Pb2Ge3C [Cm], at 2 GPa by PBEsol => mean atomic volume 23.0 Å3/atom
CsAuSe2 [P4/mbm], at 1.5 GPa by AK13 => calculated band gap 1.50 eV
Fe5Al3 [Im-3m], -1% biaxial strain in the (001) plane by HSE06 => total magnetic moment per atom 1.60 μ_B/atom
Cs2RbAsF6 [Fm-3m], +2.4% biaxial strain in the (110) plane by r2SCAN => strain energy 2.888 meV/atom, average of the two in-plane principal stresses (tension taken as positive) 1.066 GPa
chromium(II) sulfide [P63/mmc], +2.4% biaxial strain in the (0001) plane by LDA => calculated band gap 0.00 eV
lutetium oxybromide [Pmmn] by rev-vdW-DF2 => conduction-band effective mass 0.36 mₑ
Mo3Al [Fm-3m] by r2SCAN => lowest zone-centre optic mode frequency (negative when imaginary) 178.3 cm^-1
Pd5PbP [P4/mmm] by PET-OMAD-S (machine-learned potential) => ΔHf -0.46 eV atom⁻¹